Calculated properties

r2SCAN+U gives ZnMoO4 in #13 a shear modulus of 40 GPa and a Young's modulus of 110 GPa. r2SCAN gives Ti5Si2C3 MAX phase a shear modulus of 142 GPa and a Young's modulus of 340 GPa. r2SCAN gives RbBa2I5 in #14 a shear modulus of 8 GPa and a Young's modulus of 19 GPa. r2SCAN predicts that Rh5AgZn6 in #71 has a shear modulus of 74 GPa and a Young's modulus of 195 GPa. r2SCAN predicts that TiSnF6 in Fm-3m has a shear modulus of 15 GPa and a Young's modulus of 41 GPa. r2SCAN gives NiTi2O5 in Cmcm a shear modulus of 74 GPa and a Young's modulus of 196 GPa. r2SCAN predicts that ThSi in #63 (spin polarization neglected) has a shear modulus of 31.3 GPa and a Young's modulus of 85.2 GPa. r2SCAN gives TiTaRu2 in #225 a shear modulus of 94 GPa and a Young's modulus of 250 GPa.